Simulation summary

Within PBE, LiNa<sub>5</sub>S<sub>6</sub> (#38) ((010) plane strained biaxially by +0.8%) is found to have a mean electron effective mass of 0.35 m_e.
SrCaHfZrO6 (F-43m) was studied in SevenNet-l3i5 (machine-learned potential), where its volume equals 14.3 Å³/atom.
Within PBE+D3(BJ), MoSSe (P-3m1) is found to have a density of 6.219 g/cm³, a mean distance to the nearest neighbour of 2.463 Å, a lattice constant a of 3.209 Å and a lattice constant c of 24.79 Å.
Bi4PO4Cl (C2/m) was studied in MACE-MPA-0 (machine-learned potential) (remark: without LO-TO splitting), where its highest zone-center phonon frequency equals 494 cm-1.